First-principles data

We ran GGA-PBEsol on orthorhombic Bi₂OSe₂ (Cmc2₁) (remark: doubtful) and found that its static dielectric constant ε0 is 63. When KTlCu2BrCl3 (P1) is calculated with GGA-PBEsol, the static dielectric constant ε0 is 10. When monoclinic ordered Rb₀.₂₅K₀.₅Na₀.₂₅Br (P2/m) ((001) biaxial strain, ε∥ = +3%, ε⊥ = 0) is calculated with GGA-PBEsol, the static dielectric constant ε0 is 11. We ran r2SCAN+D3(BJ) on KHI2 (R-3m) and found that its static dielectric constant ε0 is 9. When rhombohedral Ag₂ZrCl₆ (R-3) is calculated with GGA-PBEsol, the static dielectric constant ε0 is 11. When tetragonal Li₂ScGaTe₄ (I-4) is calculated with r2SCAN+D3(BJ)-ATM, the static dielectric constant ε0 is 9. We ran GGA-PBEsol on trigonal SrZn₂F₆ (P-31m) (-2% [1-100] uniaxial strain) and found that its static dielectric constant ε0 is 8. When BeZnCd2S4 (P-42m) is calculated with r2SCAN+D4, the static dielectric constant ε0 is 9. We ran r2SCAN+D4 on Mg2In3GaO8 (R-3m) and found that its static dielectric constant ε0 is 9. We ran r2SCAN meta-GGA on orthorhombic LaNbO₄ (Cmc2₁) and found that its static dielectric constant ε0 is 188. In experiments on LaNbO4 (phase not stated), the static permittivity is 19.3 (ceramic, sintered at 1250 C). When cubic NaCaAs (F-43m) is calculated with GGA-PBEsol, the static dielectric constant ε0 is 11. When Mg3Zn2Se5 (I-4m2) (+3% uniaxial strain along [110]) is calculated with r2SCAN meta-GGA, the static dielectric constant ε0 is 8. When ilmenite ZnSnO₃ (-3% equibiaxial strain in (0001)) is calculated with GGA-PBEsol, the static dielectric constant ε0 is 13. We ran r2SCAN meta-GGA on tetragonal beta-Bi₂O₃ and found that its static dielectric constant ε0 is 34. In experiments on Bi2O3 (P21/c), the static permittivity is 18.2 (298 K, at 2 MHz). We ran r2SCAN meta-GGA on rhombohedral ordered Mg₀.₂₅Zn₀.₇₅S₀.₂₅Te₀.₇₅ (R3m) and found that its static dielectric constant ε0 is 10. We ran r2SCAN meta-GGA on orthorhombic SrLaNaSSe₂ (Cmcm) and found that its static dielectric constant ε0 is 20. When cubic BNbO₄ (F-43m) is calculated with r2SCAN+D3(BJ), the static dielectric constant ε0 is 5. We ran GGA-PBEsol on tetragonal ZnGeN₂ (I-42d) and found that its static dielectric constant ε0 is 11. We ran GGA-PBEsol on monoclinic Cu₃In₂RhO₆ (C2/m) (remark: doubtful) and found that its static dielectric constant ε0 is 10. We ran r2SCAN meta-GGA on trigonal Mg₂CdZn₃O₆ (P3m1) (-0.8% equibiaxial strain in (10-10)) and found that its static dielectric constant ε0 is 17. When cubic Be₄Se₃O (P-43m) (keeping the Be₄S₃O lattice) is calculated with AM05, the static dielectric constant ε0 is 9. We ran GGA-PBEsol on cubic ordered Li₃Sb₀.₇₅As₀.₂₅ (Pm-3m) (remark: doubtful) and found that its static dielectric constant ε0 is 24. We ran GGA-PBEsol on tetragonal ordered Sr₀.₂₅Ca₀.₇₅S (P4/mmm) (+0.75% [110] uniaxial strain) and found that its static dielectric constant ε0 is 12. When monoclinic La₂SeSPo (Cm) is calculated with r2SCAN meta-GGA, the static dielectric constant ε0 is 16. We ran GGA-PBEsol on triclinic Cd₂MgZn₃Te₆ (P1) (remark: doubtful) and found that its static dielectric constant ε0 is 11. When tetragonal LaLuV₂O₈ (I-4m2) (-0.5% equibiaxial strain in (001)) is calculated with r2SCAN meta-GGA, the static dielectric constant ε0 is 13. We ran GGA-PBEsol on α-B (R-3m) (+1.2% biaxial strain in the (0001) plane) and found that its static dielectric constant ε0 is 10. When unstrained B (β-B, R-3m) is measured, the static permittivity is 13 (at 0.5 MHz). We ran GGA-PBEsol on monoclinic Mg₄SbPN₆ (Cm) and found that its static dielectric constant ε0 is 10. When monoclinic AuBS₂ (P2₁) is calculated with GGA-PBEsol (remark: doubtful), the static dielectric constant ε0 is 14. When BeZnCd2SeTe3 (Amm2) is calculated with GGA-PBEsol (remark: doubtful), the static dielectric constant ε0 is 11. We ran r2SCAN meta-GGA on orthorhombic Cs₃H₂F (Immm) (+0.75% equibiaxial strain in (001)) and found that its static dielectric constant ε0 is 9. When tetragonal ordered Cs₀.₅Na₀.₅MgSb₀.₂₅As₀.₇₅ (I4mm) (-3.6% equibiaxial strain in (001)) is calculated with r2SCAN meta-GGA, the static dielectric constant ε0 is 11.